First-principles data

Crystal  System  Theory  Remark  Result
gaseous AlCl2(NHtBu)  name: (tert-butylamido)dichloroaluminium  CCSD(T)//ωB97X-D3(BJ)  not checked against measurements  adiabatic ionization energy 8.74 eV; adiabatic electron affinity 0.70 eV; anion vertical detachment energy 2.01 eV
[TeF₄(OH)]⁻ anion in water  square pyramidal, singlet  B3LYP-D4/C-PCM with 12 explicit outer waters  -  mean bond length from Te to F 2.077 Å; mean bond length from Te to hydroxide 1.920 Å; number of hydrogen bonds donated to the outer waters 1; number of hydrogen bonds accepted from the outer waters 6